Computed values

[GFN1-xTB (tight binding)] CuPt-ordered Ga2PAs (R3m), +2.4% uniaxial strain along [0001]: energy difference ΔE with respect to the unstrained lattice = 4.334 meV atom⁻¹, uniaxial stress (+ tensile, − compressive) = 2.483 GPa
[PET-MAD-S 1.6 (machine-learned potential)] ordered LiTa₀.₅Nb₀.₅O₃ (No. 148), biaxial ε_∥ = -1.5%, (112̄0) plane: energy difference ΔE with respect to the unstrained lattice = 5.013 meV atom⁻¹, avg. in-plane stress (+ = tension) = -5.175 GPa
[AM05] SiO₂ (No. 15), biaxial ε_∥ = +1.6%, (010) plane: energy difference ΔE with respect to the unstrained lattice = 1.288 meV atom⁻¹, avg. in-plane stress (+ = tension) = 1.333 GPa
[DFT-PBE] BaCd₂P₂ (No. 164), under biaxial strain of -2.4% in the (0001) plane, other dimensions fixed: energy difference ΔE with respect to the unstrained lattice = 13.10 meV atom⁻¹, avg. in-plane stress (+ = tension) = -3.500 GPa
[MACE-MPA-0 (machine-learned potential)] SnGe₅ (No. 44), biaxial ε_∥ = +0.8%, (100) plane: energy difference ΔE with respect to the unstrained lattice = 1.200 meV atom⁻¹, avg. in-plane stress (+ = tension) = 0.948 GPa
[PET-MAD-S 1.6 (machine-learned potential)] TiNb (Cmmm), +2% biaxial strain in the (010) plane (remark: doubtful: it relaxed to a cell whose proportions differ from the given one's by over 8%): energy difference ΔE with respect to the unstrained lattice = 3.377 meV atom⁻¹, avg. in-plane stress (+ = tension) = 1.652 GPa
[DFT (LDA)] ScGaO₃ (No. 194), biaxial ε_∥ = +2.4%, (112̄0) plane: energy difference ΔE with respect to the unstrained lattice = 11.95 meV atom⁻¹, avg. in-plane stress (+ = tension) = 7.402 GPa
[GFN1-xTB (tight binding)] C, nanosheet, under an in-plane biaxial strain of -1.5%: energy difference ΔE with respect to the unstrained lattice = 18.46 meV atom⁻¹, average in-plane stress (tensile positive) = -7.824 N/m
[PET-OMAD-S (machine-learned potential)] Cs₂HgGeCl₆ (No. 38), -0.75% axial strain in the [001] direction: energy difference ΔE with respect to the unstrained lattice = 0.115 meV atom⁻¹, uniaxial stress (+ tensile, − compressive) = -0.175 GPa
[DFT-PBEsol] K3TaNb2O9 (Cm), +2% biaxial strain in the (100) plane, other dimensions held: energy difference ΔE with respect to the unstrained lattice = 9.393 meV atom⁻¹, avg. in-plane stress (+ = tension) = 5.823 GPa
[SCAN] GaAlN2 (P4/mmm), +1.6% biaxial strain in the (001) plane, other dimensions held: energy difference ΔE with respect to the unstrained lattice = 7.872 meV atom⁻¹, avg. in-plane stress (+ = tension) = 9.281 GPa
[DFT-r2SCAN] VS₂, nanosheet, under an in-plane biaxial strain of +2.4% (remark: doubtful: the cells may be in different spin or electronic states, so their differences needn't come from the stated change): energy difference ΔE with respect to the unstrained lattice = -34.25 meV atom⁻¹, average in-plane stress (tensile positive) = 0.314 N/m